Crystal	System	Theory	Remark	Result
V_O with H and F added, near the amorphous Al2O3/amorphous SiO2 interface	0.6 Å into the a-Al2O3 from interface 1	HISS	one site in one model; not checked against measurements	energy released on binding free H and F atoms, with the system held at charge 0 throughout 7.87 eV; H+F co-passivation binding energy relative to one free atom of each (positive if bound), EF = E_VBM + Eg of amorphous Al2O3 7.87 eV
V_O with H and F added, near the amorphous SiO2/amorphous InGaZnO4 interface	1.2 Å into the a-InGaZnO4 from interface 2	r2SCAN	one site in one model; not checked against measurements	energy released on binding free H and F atoms, with the system held at charge +1 throughout 7.97 eV; energy released on binding free H and F atoms, with the system held at charge 0 throughout 7.50 eV; H+F co-passivation binding energy relative to one free atom of each (positive if bound), EF = E_VBM + Eg of amorphous InGaZnO4 8.17 eV
O vacancy with added H and F near the interface of orthorhombic Hf0.5Zr0.5O2(100) on amorphous SiO2	0.7 Å beyond interface 1, inside orthorhombic Hf0.5Zr0.5O2	HSE06	one site in one model; not checked against measurements	energy released on binding free H and F atoms, with the system held at charge +1 throughout 7.18 eV; binding energy (positive if bound) relative to a free H atom and a free F atom (Fermi level at the CBM of orthorhombic Hf0.5Zr0.5O2) 9.63 eV